slab model of the orthorhombic Pca21 HfO2 (001) surface (free-standing, 6 cation layers), P ∥ c, 1×2 lateral cell, 2 OH⁻ on the positive end and 2 H⁺ on the negative end, 1 Hf replaced by Al and 1 O replaced by F per 52 Å² cell, dopants in the central layers by r2SCAN+rVV10 (remark: not checked against measurements; includes a rearrangement of a face) => solution energy per Al, taking up corundum and HF and giving off monoclinic HfO2 and H2O -0.352 eV per Al
slab model of the monoclinic ZrO2 (001) surface (P21/c, free-standing, 6 cation layers), bare 2×1 supercell of 54 Å² with 1 Al substituting for Zr and 1 interstitial H, dopants in the surface cation layer by one-shot HSE06 on r2SCAN+rVV10 orbitals and geometries (remark: not checked against measurements; includes a lasting rearrangement of the host) => solution energy E_sol of Al from corundum and H2O, with release of monoclinic ZrO2 -0.714 eV per Al
unsupported (0001) nanosheet of 7 cation layers taken from the wurtzite polymorph of GaN (P6_3mc), 2×2 supercell, 3 OH⁻ added on the face P points toward and 3 H⁺ on the opposite face, 1 substitutional Al_Ga per 35 Å² in the outermost cation layer of that opposite face by one-shot HSE06 on r2SCAN+rVV10 orbitals and geometries (remark: not checked against measurements) => solution energy (taking up wurtzite AlN and giving off wurtzite GaN) 0.040 eV per Al